Computed values

| Formula | System | Functional | Remark | Result |
|---|---|---|---|---|
| glassy InGaZnO4 | O atom (bonded to 2 In, 1 Ga and 1 Zn; 3.21 Å from the defect) at an O vacancy (charge 0; the missing O was bonded to 1 Ga and 3 Zn; nearest metals Zn at 1.7 Å, Zn at 1.8 Å, Ga at 1.8 Å, Zn at 2.6 Å and In at 3.4 Å) | LAK on r²SCAN geometries | such values missed their lab check; a learned potential made the glass | C_Q (e²qQ/h) of ¹⁷O -2.79 MHz |
| glassy Ga2O3 | O atom (bonded to 4 Ga; 3.53 Å from the defect) at an O vacancy holding one H (charge -1; as H on metal; the missing O was bonded to 3 Ga; nearest metals Ga at 1.3 Å, Ga at 1.6 Å, Ga at 2.6 Å, Ga at 3.5 Å and Ga at 3.5 Å) | r²SCAN | such values missed their lab check; a learned potential made the glass; metals trap two of the electrons, and in HSE06 such forms are almost never as stable as charge +1 | C_Q (e²qQ/h) of ¹⁷O 2.89 MHz; asymmetry η_Q of the quadrupole coupling tensor 0.53 |
| amorphous oxide of In and Ga in the atomic ratio 3:1 | O atom (bonded to 2 In and 1 Ga; to 3 In and 1 Ga without the defect; 2.74 Å from the defect) at interstitial H (charge -1; as a hydroxyl; nearest metals Ga at 2.4 Å, Ga at 2.5 Å, In at 2.7 Å, Ga at 2.8 Å and In at 3.0 Å) | LAK on r²SCAN geometries | such values missed their lab check; a learned potential made the glass; it may ionize in a larger cell; metals trap two of the electrons, and in HSE06 such forms are almost never as stable as charge +1; includes a lasting rearrangement of the glass | C_Q (e²qQ/h) of ¹⁷O -3.56 MHz |
| amorphous 4:2:3 indium-gallium-zinc oxide | O atom (bonded to 2 In and 2 Zn; 2.62 Å from the defect) at an O vacancy holding one H (charge -1; as H on metal; the missing O was bonded to 3 In and 1 Zn; nearest metals In at 1.9 Å, In at 2.2 Å, In at 2.2 Å, In at 2.4 Å and Zn at 2.9 Å) | r²SCAN | such values missed their lab check; a learned potential made the glass; it may ionize in a larger cell; metals trap two of the electrons, and in HSE06 such forms are almost never as stable as charge +1 | C_Q (e²qQ/h) of ¹⁷O 2.94 MHz; asymmetry η_Q of the quadrupole coupling tensor 0.80 |
| amorphous 1:1:2 indium-gallium-zinc oxide | O atom (bonded to 1 In and 3 Zn; 3.13 Å from the defect) at an O vacancy holding one H (charge +1; as H on metal; the missing O was bonded to 1 In, 1 Ga and 2 Zn; nearest metals Zn at 1.9 Å, Zn at 1.9 Å, In at 2.3 Å, Ga at 2.9 Å and Ga at 3.6 Å) | HSE06 on r²SCAN geometries | such values missed their lab check; a learned potential made the glass | C_Q (e²qQ/h) of ¹⁷O 2.30 MHz |
| amorphous oxide of In and Ga in the atomic ratio 1:2 | O atom (bonded to 1 In and 2 Ga at 1.83 to 2.09 Å), defect-free, quenched sample 1 | LAK on r²SCAN geometries | such values missed their lab check; a learned potential made the glass | C_Q (e²qQ/h) of ¹⁷O 5.10 MHz |
| amorphous oxide of In and Zn in the atomic ratio 2:1 | O atom (bonded to 3 In and 1 Zn; 3.73 Å from the defect) at an O vacancy holding one H (charge +1; as H on metal; the missing O was bonded to 3 In; nearest metals In at 2.0 Å, In at 2.1 Å, In at 2.8 Å, In at 3.3 Å and In at 3.7 Å) | HSE06 on r²SCAN geometries | such values missed their lab check; a learned potential made the glass | C_Q (e²qQ/h) of ¹⁷O 2.79 MHz |
| amorphous 3:1:2 indium-gallium-zinc oxide | O atom (bonded to 2 In and 1 Zn; 3.90 Å from the defect) at an O vacancy (charge +2; the missing O was bonded to 1 In, 2 Ga and 1 Zn; nearest metals Zn at 2.0 Å, In at 2.1 Å, Ga at 2.2 Å, Ga at 2.3 Å and In at 3.7 Å) | LAK on r²SCAN geometries | such values missed their lab check; a learned potential made the glass; includes a lasting rearrangement of the glass | C_Q (e²qQ/h) of ¹⁷O 3.95 MHz |
| amorphous 2:1:1 indium-gallium-zinc oxide | O atom (bonded to 3 In and 1 Ga; to 2 In and 1 Ga without the defect; 2.83 Å from the defect) at interstitial H (charge -1; as H on metal; nearest metals Ga at 1.6 Å, In at 2.1 Å, Ga at 2.9 Å, Ga at 3.3 Å and Ga at 3.7 Å) | LAK on r²SCAN geometries | such values missed their lab check; a learned potential made the glass; usually not the lowest form at this charge; includes a lasting rearrangement of the glass | C_Q (e²qQ/h) of ¹⁷O 3.04 MHz |
| amorphous oxide of In and Zn in the atomic ratio 1:1 | O atom (bonded to 2 In and 2 Zn; 2.25 Å from the defect) at an O vacancy holding two H (charge +2; as one H on metal and a hydroxyl; the missing O was bonded to 4 In; nearest metals In at 1.9 Å, In at 2.2 Å, In at 2.3 Å, In at 2.3 Å and Zn at 3.5 Å) | LAK on r²SCAN geometries | such values missed their lab check; a learned potential made the glass | C_Q (e²qQ/h) of ¹⁷O 4.34 MHz |
| amorphous In-Zn oxide (In:Zn = 5:1) | O atom (bonded to 3 In; 3.49 Å from the defect) at an O vacancy (charge +2; the missing O was bonded to 3 In and 1 Zn; nearest metals Zn at 2.5 Å, In at 2.6 Å, In at 2.7 Å, In at 2.7 Å and In at 3.0 Å) | r²SCAN | such values missed their lab check; a learned potential made the glass | C_Q (e²qQ/h) of ¹⁷O 4.02 MHz; asymmetry η_Q of the quadrupole coupling tensor 0.70 |